{"compound": "monoclinic CdZr(AsO4)2(10-1) surface", "space_group": "#12", "system": "against: Si", "method": "band alignment (HSE06, as a correction to r2SCAN+rVV10)", "remark": "about 1.4 eV more on a face of like energy", "barrier for electrons from silicon by HSE06 at the most stable face [eV]": 0.60}
{"compound": "trigonal YCuTe2(01-12) surface", "space_group": "#156", "system": "against: Si", "method": "band alignment (HSE06, as a correction to r2SCAN+rVV10)", "remark": "a learned potential puts a cut that couldn't be used 0.10 J/m² lower", "barrier for electrons from silicon by HSE06 at the most stable face [eV]": 0.54, "barrier for holes from silicon by HSE06 at the most stable face [eV]": -0.54, "limiting barrier from silicon by HSE06 [eV]": -0.54}
{"compound": "trigonal GaSiO3(10-11) surface", "space_group": "#162", "method": "band alignment (HSE06, as a correction to r2SCAN+rVV10)", "remark": "about 0.7 eV more on a face of like energy", "barrier for electrons from silicon by HSE06 at the most stable face [eV]": 2.24}